Calculated properties

* thermal AB-cycle ALD of TiN (A = TiI4, B = NH3) on N/Ti-terminated TiN(100), doses: 10 Pa for 2 s then 100 Pa for 10 s, with 5 s purges: a mean-field microkinetic model on RPBE//rev-vdW-DF2 (worse than guessing on published processes) (remark: this model missed its lab check; the model lacks some of a nitride's states, so a lack of growth may be false; no growth of TiN; that may be false, as this functional puts deposition too far uphill) net N loading per cycle at T = 100 °C 0.00 atoms/nm², net Ti loading per cycle at T = 100 °C 0.00 atoms/nm², net N loading per cycle at T = 200 °C 0.00 atoms/nm², net Ti loading per cycle at T = 200 °C 0.00 atoms/nm², net N loading per cycle at T = 300 °C 0.00 atoms/nm², net Ti loading per cycle at T = 300 °C 0.00 atoms/nm²